Computed values

Calculations on the TiN(100) (Fm-3m)/Al4C3(0001) (R-3m) interface with r2SCAN+rVV10 yield a shortest distance across of 2.06 Å and an interface dipole of -0.22 eV.
Calculations on substitutional C on the Si site at the C49-TiSi2(010)/Si(001) interface (1.69×10¹⁴ cm⁻²) with r²SCAN (remark: another sort of site lies lower; a lone dopant may differ; an idealized interface; this method failed its lab check) yield a shift of the electron barrier (doped less clean) of 0.01 eV.
With r2SCAN+rVV10 with HSE06 band edges, we obtain for the Bi2O2Te(103) (I4/mmm)/InP(110) (F-43m) heterointerface a valence offset (film less substrate) of 0.40 eV.
With HSE06 + spin-orbit coupling, we obtain for the interface of GaAsSb (Sb fraction 0.6875) with GaAsSb (Sb fraction 0.375) on a (110) InP substrate an electron barrier from the first layer into the second of -0.333 eV, a hole barrier from the first layer into the second of 0.229 eV, a theoretical first layer's gap of 0.693 eV and a theoretical second layer's gap of 0.589 eV.
Calculations on interfacial Te occupying the N site at the Pd(001)/GaN(0001) contact (1.42×10¹⁴ cm⁻²) with HSE (remark: an idealized interface; the same calculation in r2SCAN failed its lab check on Si and Ge) yield an energy relative to the main interface site (in place of N, in the interior of GaN) of 3.64 eV, an energy relative to the main interface site (in place of N, in the fourth atomic layer of GaN) of 2.40 eV and an energy relative to the main interface site (in place of N, in the second atomic layer of GaN) of -0.03 eV.
With r²SCAN, we obtain for SiGe(110) contacted by YPt3 an interface energy of -0.46 J/m².
Calculations on P42/mnm GeO2(110) on R3m BaTiO3(11-20) with r2SCAN+rVV10 yield a work of separation of 0.72 J/m², a shortest distance across of 1.77 Å and an interface dipole of 1.88 eV.
Calculations on a bilayer with WTe2 on top of PtSSe with r2SCAN+rVV10 with HSE06 band edges yield an electron barrier from the lower sheet into the upper of 0.233 eV.
With r2SCAN+rVV10, we obtain for the YPd3(110) (Pm-3m)/AlInAs2(100) (P-4m2) [zincblende (110)] interface a shortest distance across of 2.44 Å and an interface dipole of -0.36 eV.
With r2SCAN+rVV10, we obtain for the MgF2(101) (P42/mnm)/GeS(100) (Pnma) interface a work of separation of 0.28 J/m², a shortest distance across of 2.89 Å and an interface dipole of 0.08 eV.
Calculations on the TiAl(101)/delafossite-type PdCoO2(01−11) interface with r2SCAN+rVV10 (remark: this method failed its lab check) yield a work of separation of 3.99 J/m², a work of adhesion (at most twice the metal's surface energy) of 3.99 J/m² and a contact angle of 18 degrees.
With r2SCAN+rVV10 with HSE06 band edges, we obtain for Fm-3m LaP(100) on F-43m YNiBi(100) a valence offset (film less substrate) of -0.26 eV and a conduction offset (film less substrate) of -0.41 eV.